Computed values

At the PBEsol+D3 level, tetragonal Na₂BrI (P4/mmm) shows a transverse wave speed c_T in a polycrystalline solid of 1.786 km s⁻¹ and an elastic-constant Debye temperature T_D of 193.6 K.

According to PBEsol, Ta3NbMo2 (I4/mmm) (+1% biaxial strain in the (001) plane) has a mean atomic volume of 16.9 Å³ per atom.

At the AM05 level, rhombohedral Bi (R3̄m) ([11̄00]–[112̄0] shear strain: +1.5%) shows a calculated band gap of 0.00 eV. In the lab, unstrained Bi (R-3m) shows a smallest direct gap of 0.01 eV (semimetal, gap at L point, approximate).

According to PET-OMAD-S (machine-learned potential), orthorhombic Sc₄GeSe₃ (Pmmm) has a mean atomic volume of 19.8 Å³ per atom.

At the PBEsol level, tetragonal In₅Sn₃ (P4/mmm) shows an enthalpy of formation of -0.01 eV per atom.

According to LAK, tetragonal TiAuIn₂ (P4/mmm) has a mean atomic volume of 20.2 Å³ per atom.

At the evGW0@r2SCAN level, Bi3GaS3Te3 (Pm) (-1.2% biaxial strain in the (001) plane) shows a calculated minimum direct band gap of 1.194 eV and a 50th-percentile optical transition energy of 3.500 eV.

According to PBEsol, tetragonal KLiSn₄Br₁₀ (I422) (remark: doubtful) has a conduction-band effective mass of 0.39 m_0.

At the vdW-DF-cx level, tetragonal Pb₂CuInO₃S (P4/nmm) shows a lowest photon energy hν with α ≥ 10 μm⁻¹ of 1.644 eV, a reflectance R at λ = 589 nm of 29.29 %, a n(589 nm) of 3.135, an imaginary refractive index (589 nm) of 0.798, a n(193 nm) of 1.746 and an imaginary refractive index (193 nm) of 2.013.

According to rMS-RPBEl, cubic LiPd₂In (Fm3̄m) has a D(E) averaged from about 0.2 eV below to about 0.2 eV above E_F of 0.429 states/eV per atom and a Fermi velocity averaged over the Fermi surface of 7.222 10⁵ m/s.

According to r2SCAN, tetragonal Y₄RuNi₃ (I4/mmm) (I4/mmm atomic arrangement with 42% mixed pairs) has a ρ of 6.825 g cm⁻³, a mean NN distance of 2.912 Å, a unit cell dimension a of 4.769 Å and a c-axis lattice parameter of 27.07 Å.

According to r2SCAN, orthorhombic SnPb₆Si (Amm2) has a mean atomic volume of 29.9 Å³ per atom.

At the TM level, rhombohedral BaPbPCl (R3m) shows a conduction-band effective mass of 0.30 m_0.

According to PBEsol, tetragonal Sr₂LiPd₄Sb₃ (P4̄m2) has a mean atomic volume of 21.8 Å³ per atom.

At the AM05 level, tetragonal RbBe₄As₃ (P4/mmm) shows a conduction-band effective mass of 0.38 m_0.

At the rVV10 level, tetragonal ZrNi₂Si₂ (I4/mmm) (under biaxial strain of +1% in the (001) plane) shows a D(E) averaged from about 0.2 eV below to about 0.2 eV above E_F of 0.550 states/eV per atom.